Simulation summary

compound	case	theory	remark	result
TaCl5 on the clean Ta-terminated (0001) surface of θ-TaN	undissociated, 1.12 molecules/nm²	rev-vdW-DF2	partly dissociated, with a bond stretched by over 18%; the surface is metastable, as it has a lower form; at best metastable, as a reacted form is lower in r2SCAN+rVV10	minimum Ta_ads–Ta_surf bond length 2.76 Å
a shorted capacitor of wurtzite Al0.67Sc0.33N (0001) between Ru(0001) electrodes	8 cation planes thick, ordered alloy with zigzag chains of the rarer cation, hcp Ru strained to fit the film, abrupt single-domain model, with 1 N added for each outermost cation at its top interface, at the bottom electrode	PBEsol with a finer k-mesh on r²SCAN+rVV10 geometries	the same calculation in r2SCAN+rVV10 missed its lab check; includes any change in the interface's bonding	change in electron Schottky barrier height on polarization reversal (P away from minus toward the electrode) -0.04 eV
an N dangling bond (backed by three Ga) with added H near the interface of Si3N4 on the polar faces of GaN	1.0 Å into the GaN from interface 2, the N face, (000-1), of GaN against Si3N4	HISS	one site in one model; a lower structure may be missing; not checked against measurements	binding energy of H relative to a free H atom (positive if bound), charge state 0 before and after binding 4.88 eV; H BE w.r.t. isolated atom (Fermi level at GaN VB maximum, positive = bound) 4.88 eV; H binding energy relative to the gas-phase atom (positive when bound, EF midway between the VBM and CBM of GaN) 4.62 eV; H binding energy Eb (free-atom reference, positive if bound, EF at the GaN CBM) 2.59 eV
m-HfO2	Br_O, charge 0, spin 1/2, on the O site with 3 Hf at a mean 2.08 Å, about C1 symmetry, nucleus: O with 4 Hf at 2.12 to 2.21 Å, 2.12 Å from the atom with the most spin	HSE06	-	isotropic ¹⁷O HFCC 0.19 MHz; A_dip(¹⁷O) (A∥ = A_iso + 2A_dip) -3.04 MHz; ¹⁷O quadrupole coupling constant -1.06 MHz; nuclear quadrupole coupling asymmetry η 0.80; atomic spin population (Voronoi partitioning) 0.042 electrons; Np↑ − Np↓ in the atom's PAW sphere 0.004 electrons